DFT results

crystal & symmetry & case & theory & remark & result \\
\hline
F-bearing a-Al₂O₃ in a rearranged geometry after 1:2 exchange of O for F at 0.9 O sites/nm² & - & reaction O(surface) + F2(g) → 2 F(surface) + 1/2 O2(g), A = 1.11 nm² per surface cell & HSE06//r²SCAN+rVV10 & not checked against measurements; one patch of a glass that a learned potential made & mean reaction energy (from zero up to this coverage) -4.63 eV \\
β-Si₃N₄ & No. 176 & C–vacancy defect pair (CSi–VSi), charge -4, C1 symmetry, local vibrational mode: the 2nd highest of 2 found about its light atoms, in a phonon gap & r²SCAN & its lab check passed, but had no case like this; the structure may be metastable in r2SCAN; further local modes may be missing; may lie within the host's longitudinal optical band & harmonic wavenumber 759 cm-1 \\
clean (0001) facet of Ru & - & bis(ethylcyclopentadienyl)ruthenium adsorbed on a full inhibitor layer of isopropanol (bound by iPrOH → C3H7O* + ½ H2; 3.8 per nm²), slab cell with a surface area of 1.57 nm² & optB88-vdW//r²SCAN+rVV10 & not checked against measurements & molecular adsorption energy (negative if bound) -0.80 eV \\
AlCl₃/AlN(101̄0), clean surface & - & undissociated, 1.08 molecules/nm² & r²SCAN+rVV10 & not checked against measurements; at best metastable, as a reacted form is lower in r2SCAN+rVV10 & adsorption energy (against half a free Al2Cl6 molecule) -3.56 eV \\